DFT results

1. Ir on 3C-SiC(110): r²SCAN with HSE06 band edges (remark: this method failed its lab check) electron barrier 0.95 eV, hole barrier 1.27 eV; vs experiment: Ir on SiC (4H): Schottky barrier for electrons = 1.35 eV (film, n-type epilayer, C-V)
2. Pd(111) on an In2O3(01−12) (corundum type) substrate: r²SCAN+rVV10 with HSE06 band edges electron barrier 0.34 eV